When the reaction Ti(CH3CH(CH3)O)* + H* → Ti* + CH3CH(CH3)OH* on Si/Ti-terminated C54-TiSi2(131) (axes a < b < c) is calculated with rev-vdW-DF2 (remark: this method missed its lab check; the saddle is only one stage's, and another may be higher; DFT didn't follow the whole path), the activation barrier from the separately adsorbed reactants is 2.34 eV.
When Si3H8* + F* → SiH3SiH2SiH2* + HF* on Si-terminated NbSi2(10-12) with a F precoverage of 16.3 per nm² (1.53 nm² cell) is calculated with r2SCAN+rVV10//rev-vdW-DF2 (remark: the same calculation in rev-vdW-DF2 missed its lab check on clean surfaces' barriers; the surface itself rearranges; the layer rearranges into a lower form than its reference; it may split as it lands; the layer rearranges into a higher form than its reference, and a lower one may exist; the layer has a lower arrangement that the search missed; may include a further rebuilding of the surface), the activation barrier from the separately adsorbed reactants is 1.86 eV.
When the reaction Ru(dmpd)2* + O* → Ru(dmpd)* + CH3C(CH2)CHC(CH3)CH2O* on Ru(0001) precovered with 5.0 O per nm² (1.59 nm² cell, dmpd: 2,4-dimethylpentadienyl) is calculated with RPBE//rev-vdW-DF2 (remark: the barrier may be far too high, as the path may not begin at the reactant's lowest pose; the path may rise further; only an estimate, as no saddle converged), the activation barrier from the separately adsorbed reactants is 0.80 eV.
We ran RPBE//rev-vdW-DF2 on the reaction cyclo[C(CHCH2)CHCHCHCH]* + O* → cyclo[C(CHCH)CHCHCHCH]* + OH* on Rh(100) and found that its activation barrier from the separately adsorbed reactants is 1.36 eV.
When the reaction MoHCp(CO)3* + H* → MoCp(CO)3* + H2* on Mo(110) precovered with 11.4 H per nm² (1.75 nm² cell) is calculated with optB88-vdW//rev-vdW-DF2 (remark: the same calculation in rev-vdW-DF2 missed its lab check on clean surfaces' barriers; it may split as it lands; the barrier may be far too high, as the path may not begin at the reactant's lowest pose; only an estimate, as no saddle converged), the activation barrier from the separately adsorbed reactants is 0.87 eV.
When the reaction Ir(EtCp)(chd)* + O* → Ir(cyclo[CH2CHCHCHCHCH])(EtCp)* + OH* on Ir(100) (chd: 1,3-cyclohexadiene) is calculated with rev-vdW-DF2 (remark: this method missed its lab check; an adsorbed state has a lower form, perhaps behind a barrier; a lower path, on which other bonds change too, may exist), the activation barrier from the separately adsorbed reactants is 1.28 eV.
We ran r2SCAN+rVV10//rev-vdW-DF2 on the reaction Ni(Cp)* + H* → Ni* + CpH* on Ni/Si-terminated NiSi(010) (axes b < a < c) (remark: the same calculation in rev-vdW-DF2 missed its lab check; the surface itself rearranges; the saddle is only one stage's, and another may be higher; DFT didn't follow the whole path) and found that its activation barrier from the separately adsorbed reactants is 0.99 eV.
When the surface step HfNCl3* + H* → HfNCl2* + HCl* on the Hf/N-terminated (100) face of HfN is calculated with RPBE//rev-vdW-DF2 (remark: freeing the products takes more than this barrier; a much lower path may exist; the path's real top is probably higher; only an estimate, as no saddle converged; a reactant or product has no intact minimum), the activation barrier from the separately adsorbed reactants is 2.79 eV.